Calculated properties

[GGA-PBEsol] VCr7C4O4 (No. 8) (remark: doubtful: the cells may be in different spin or electronic states, so their differences needn't come from the stated change): average DOS within approximately ±0.4 eV of the Fermi level = 0.518 states/eV per atom, degree of spin polarisation around E_F = -12.27 %, largest atomic spin magnetic moment = 1.869 μB, ΔE_mix vs. P63/mmc V2CO and P63/mmc Cr2CO = -61.08 meV per atom